* O diffusion along the Σ19 (331)[1-10] symmetric tilt grain boundary in fcc Cu: GGA-PBEsol (remark: the same calculation in r2SCAN missed its lab check) solute segregation energy from the preferred site in bulk copper (negative for binding) -1.11 eV